DFT results

When the point defect Cd_{Zn} (site 2 of 2) in ordered Mg0.25Zn0.75O [Cmmm, #65] (site fraction 1/12) is calculated with vdW-DF2 (remark: doubtful: it includes the strain energy of another functional's geometry), the substitution energy is 1.18 eV.